First-principles data

CuAu-type NiPt, substitutional Nb impurity at the Ni site, 1 in 16; DFT-PBEsol; ΔE_sub: -2.1 eV
MAX-phase Ti2GaN, substitutional Nb impurity at the Ti site, 1 in 16; DFT-HSE06; ΔE_sub: 0.9 eV
Ca3LaPd4 [P4/mmm, No. 123], substitutional Mg impurity at the Ca site (next to 6 Ca and 8 Pd), 1 in 12; DFT-r2SCAN; ΔE_sub: 0.4 eV
Ba2LaNbO6 [C2/m, No. 12], substitutional Lu impurity at the Ba site, 1 in 6; DFT-HSE06; ΔE_sub: 1.2 eV
Nb3Si2 [P4/mbm, No. 127], substitutional Mn impurity at the Nb site (6-fold site), 1 in 18; DFT-PBEsol; ΔE_sub: 1.4 eV
epsilon-InSe [P-6m2, No. 187], substitutional Na impurity at the Se site (site 2 of 2), 1 in 16; r2SCAN+rVV10; ΔE_sub: 1.7 eV
ordered Ga0.5Al0.5BAs2 [Amm2, No. 38], substitutional Hg impurity at the Ga site, 1 in 4; DFT-r2SCAN; ΔE_sub: 1.7 eV
La2Cd2PSbO2 [P4mm, No. 99], substitutional S impurity at the O site, 1 in 8; SevenNet-0 (machine-learned potential); ΔE_sub: 3.4 eV
A15 V3As [Pm-3n, No. 223], substitutional W impurity at the vanadium site, 1 in 24; DFT-HSE06 (remark: doubtful: it includes the strain energy of another functional's geometry); ΔE_sub: 0.9 eV
Ag2HgGeSTe3 [Cm, No. 8], substitutional P impurity at the S site, 1 in 4; SevenNet-l3i5 (machine-learned potential); ΔE_sub: 0.8 eV
2H-WTe2, substitutional As impurity at the Te site, 1 in 16; r2SCAN+rVV10; ΔE_sub: 0.6 eV
NaPb2O6I [P21/c, No. 14], substitutional F impurity at the O site (site 3 of 3), 1 in 24; DFT-HSE06; ΔE_sub: -0.6 eV
Mo2GaC MAX phase [P63/mmc], Cr substituting for Ga, 1 in 8; DFT-PBEsol; ΔE_sub: 1.7 eV
TaMo7 [R-3m], W substituting for Mo (site 2 of 4), 1 in 28; PET-MAD-S 1.6 (machine-learned potential); ΔE_sub: 0.0 eV
Ge3Si [Pmc21], As substituting for Ge (site 3 of 3), 1 in 24; DFT-PBEsol; ΔE_sub: 0.4 eV
Ti2Ir3Rh3 [P-6m2, No. 187], substitutional Ta impurity at the Ti site (site 2 of 2), 1 in 6; r2SCAN+rVV10; ΔE_sub: 0.1 eV
B11 TiAu [P4/nmm], Ag substituting for Au, 1 in 16; DFT-HSE06; ΔE_sub: 0.8 eV
Mo3Te4 [R-3, No. 148], substitutional Cd impurity at the Mo site, 1 in 12; r2SCAN+SOC (remark: doubtful: it includes the strain energy of another functional's geometry); ΔE_sub: 1.5 eV
CsCl-type RuSi [Pm-3m, No. 221], substitutional Pb impurity at the Si site, 1 in 16; DFT (LDA) (remark: doubtful: it includes the strain energy of another functional's geometry); ΔE_sub: 3.8 eV
Sr6Ga5N [R-3c, No. 167], substitutional In impurity at the Ga site (3-fold site), 1 in 10; optB86b-vdW (remark: doubtful: it includes the strain energy of another functional's geometry); ΔE_sub: 0.0 eV
Heusler TiCo2Al [Fm-3m], Hg substituting for Al, 1 in 8; DFT-PBEsol; ΔE_sub: 2.2 eV
K2ScRuO6 [Fm-3m], Sr substituting for K, 1 in 8; mBEEF (remark: doubtful: it includes the strain energy of another functional's geometry); ΔE_sub: -4.1 eV
D03 Fe3Ga [Fm-3m], Ni substituting for Ga, 1 in 8; DFT-PBEsol; ΔE_sub: 0.9 eV
HfFe4Pt [F-43m], Ti substituting for Hf, 1 in 4; rVV10 (remark: doubtful: it includes the strain energy of another functional's geometry); ΔE_sub: 0.4 eV